DFT results

Formula & Symmetry & Theory & Result \\
\hline
La2Mn2O3S2 & I4/mmm & LAK & maximum spin magnetic moment on a single atom 4.386 μ_B \\
Hf2SiPTe2 & P-4m2 & DFT-LDA & D(E) averaged from about 0.2 eV below to about 0.2 eV above E$_{F}$ 0.236 states/eV per atom \\